First-principles data

compound; symmetry; system; method; remark; result
tetragonal rutile tin dioxide; -; bismuth substitutional on tin (BiSn); r2SCAN; this charge state isn't settled; "Bader charge on Bi for defect charge state q = +1 2.68 e; Bader charge on Bi for defect charge state q = -1 2.10 e"
zinc-blende AlAs; F-43m; Bi on As's site; r2SCAN; -; Bader charge on Bi for defect charge state q = 0 -1.83 e
cubic Al3 Ga1 P4; #215; bismuth substitutional on phosphorus (BiP), an ordered alloy; r2SCAN; -; "Bader charge on Bi for defect charge state q = +1 -1.18 e; Bader charge on Bi for defect charge state q = 0 -1.45 e"
ordered In0.125Al0.875N; Cm, No. 8; bismuth-on-aluminum substitution, an ordered alloy, on the 2a site with 4 N neighbours at a mean 1.91 Å; r2SCAN; -; "Bader charge on Bi for defect charge state q = +2 1.91 e; Bader charge on Bi for defect charge state q = +1 1.63 e; Bader charge on Bi for defect charge state q = 0 1.44 e; Bader charge on Bi for defect charge state q = -1 0.95 e"